Simulation summary

Tc on Si's site in β-Si3N4 (space group P63/m) (net spin 1 μB at charge +2 and 2 μB at charge +1) was studied in HISS, where its mass-weighted atomic displacement between the relaxed +2 and +1 charge states equals 1.43 amu^½ Å and its maximum displacement of any atom between the q = +2 and q = +1 geometries equals 0.11 Å.
Si2Cl6 adsorbed on Si-terminated C54-TiSi2(111) precovered with 3.3 (Cp) per nm² (1.82 nm² cell) was studied in r2SCAN+rVV10//rev-vdW-DF2 (remark: the same calculation in rev-vdW-DF2 missed its lab check on clean surfaces), where its adsorption energy ΔE_ads (exothermic negative) equals -0.58 eV.
Within optB88-vdW//rev-vdW-DF2, the CH3OH adsorbate on Ir(211) with an existing adlayer of 1.6 C5H4Me per nm² (surface cell area 1.82 nm²) (remark: the same calculation in rev-vdW-DF2 missed its lab check on clean surfaces; the clean surface's cell may differ in width) is found to have a change in adsorbate binding energy from the clean surface (positive = weakened, negative = strengthened) of 0.11 eV.
Within DD-PBE0 on HSE06 geometries, N on O's site next to N on O's site in HfO2 (space group Pca21) (charge -1, spin 1/2, on the O site with 3 Hf at a mean 2.10 Å and the O site with 4 Hf at a mean 2.18 Å, about C1 symmetry) (remark: this charge is never the stable one; the electron may be partly the host's own) is found to have a total spin-up minus spin-down population of the Hf atoms of -0.01 electrons, a total spin-up minus spin-down population of the N atoms of 0.87 electrons and a total spin-up minus spin-down population of the O atoms of 0.14 electrons.
Within GGA-PBEsol, diffusion of the pair of substitutional Cl and a vacancy on Si sites along the Σ11 (113)[1-10] symmetric tilt grain boundary in fluorite CoSi2 (remark: not checked against measurements; a lower path may exist) is found to have an activation energy for migration along [1-10] of 2.14 eV, an activation energy for migration along [33-2] of 2.31 eV, a lowest activation energy for migration along the boundary minus that in the bulk of 0.41 eV and a migration barrier in the easiest direction minus the bulk's, plus the segregation energy of -1.80 eV.
Within r²SCAN, an O atom (bonded to 1 In and 2 Ga; to 1 In and 3 Ga without the defect; 2.70 Å from the defect) at an O vacancy holding two H (charge 0; as two H on metals; the missing O was bonded to 3 Ga; nearest metals Ga at 2.0 Å, Ga at 2.1 Å, Ga at 2.5 Å, Ga at 3.4 Å and In at 3.5 Å) in amorphous In-Ga-O with In:Ga = 1:5 (remark: not checked against measurements; a learned potential made the glass; with the core hole its sign may differ) is found to have an initial-state oxygen 1s core-electron binding energy minus its mean value in the film without defects of -0.10 eV and an O 1s BE shift (initial state only, same atom, defective minus pristine) of -0.37 eV.
Within one-shot HSE06 on r2SCAN+rVV10 orbitals and geometries, an unsupported 6-cation-layer HfO2 (-111) slab cleaved from the monoclinic P21/c phase (2 H2O per face per 44 Å² cell, with 2 La substituting Hf and 1 O vacancy in the same cell, dopants in the first cation layer) (remark: not checked against measurements; includes a lasting rearrangement of the host; sensitive to the arrangement of H; the k-mesh can miss a band edge) is found to have an ionisation potential of the dopant-side surface of 6.99 eV, an ionisation energy of the far face of 7.29 eV, an electron affinity of the surface near the dopants of 1.16 eV, an electron affinity E_ea of the film face away from the dopants of 1.45 eV and a calculated band-gap energy (counting any surface states) of 5.84 eV.
CH3OH(ads) → CH3O(ads) + H(ads) on Ru(0001) at a CO precoverage of 9.8 nm⁻² (surface cell area 1.02 nm²) was studied in harmonic transition-state theory on RPBE//rev-vdW-DF2 (remark: the barrier may be too high, as the path starts above the reactants' lowest state; any barrier to entering the layer is left out), where its log₁₀ of the reaction probability per gas-surface collision at 300 °C, without blocking by the layer equals -13.8.
Within r²SCAN, the point defect Ir_Ge in argutite (germanium oxide) (global-minimum configuration found for each charge state) (remark: the supercell may bias an open shell's anisotropy; not checked against measurements) is found to have an algebraically smallest eigenvalue of P_ij, the elastic dipole tensor, in the 0 charge state (positive if the crystal expands) of 5.2 eV, an intermediate principal elastic dipole component, charge 0 (sign convention: positive = expansive) of 6.6 eV and a largest principal value of the elastic dipole tensor in charge state 0 (positive for lattice expansion) of 14.3 eV.
Within r²SCAN, WC (space group P-6m2) (WC-type structure, in tension along [10-11], other stresses relaxed) (remark: this method missed its lab check) is found to have an ideal tensile strength σ_ideal at the first Cauchy stress maximum of 48.4 GPa and an ideal strength normalized by Young's modulus of 0.071.
The point defect Pt_Al in aluminium nitride (charge -2, spin 1/2, about C1 symmetry, nucleus: N with 3 Al at 1.81 to 1.85 Å and 1 Pt at 2.17 Å, 2.17 Å from the atom with the most spin) was studied in HSE, where its p-orbital spin population in the atom's PAW sphere equals 0.062 electrons.
Within RPBE//rev-vdW-DF2, SiH3N(CH3)2(ads) → SiH2N(CH3)2(ads) + H(ads) on NbSi2(10-12) (Si termination, Br precoverage 6.5 nm⁻²) (surface cell area 1.53 nm²) (remark: the surface itself rearranges; the layer rearranges into a higher form than its reference, and a lower one may exist; getting through the layer probably has a higher barrier; the reactant is unbound in this method, so this means little) is found to have an activation barrier relative to the adsorbed reactant of 1.69 eV.